Simulation summary

## V4Cr2Mn3 (P-3m1), v_V (q = 0) defect (next to 3 Cr, 7 Mn and 4 V), 36-atom cell, from the pure elements
MACE-MPA-0 (machine-learned potential) results
E_f: 2.94 eV

## CsKAl2Te4 (C2)
GGA-PBEsol results
reciprocal of the direction-averaged inverse hole effective mass: 0.676 m_e
Hill shear modulus: 5.43 GPa
aggregate Young's modulus Y (VRH): 14.22 GPa
maximum zone-centre vibrational frequency of the computational cell: 352.3 cm⁻¹
Poisson's ratio from the Hill-averaged bulk and shear moduli: 0.309
speed of sound (longitudinal, polycrystalline): 2.207 km s⁻¹